First-principles data

V_O near the a-ZrO₂/a-Al₂O₃ interface, at a depth of 4.2 Å in amorphous ZrO₂ from interface 1, 3-fold coordinated by Zr
functional: DFT-HSE06
remark: one site in one model; this method missed its lab check
isotropic Zr-91 hyperfine coupling of the atom with the most spin (charge state -1): 26.3 MHz

an O vacancy near the interface of Hf0.5Zr0.5O2/SiO2 on Si(001), 4.7 Å into the amorphous Hf0.5Zr0.5O2 from interface 3, the second interface of SiO2 with Hf0.5Zr0.5O2, at a site bonded to 2 Hf + 1 Zr
functional: DFT-HSE06
remark: one site in one model; this method missed its lab check
isotropic Zr-91 hyperfine coupling of the atom with the most spin (charge state +1): -479.3 MHz

O vacancy near the interface of orthorhombic Hf₀.₅Zr₀.₅O₂(100) on amorphous SiO₂, 0.3 Å into the orthorhombic Hf0.5Zr0.5O2 from interface 1, at a site bonded to 1 Hf + 1 Si + 1 Zr
functional: DFT-HSE06
remark: one site in one model; this method missed its lab check
isotropic Zr-91 hyperfine coupling of the atom with the most spin (charge state +1): -131.0 MHz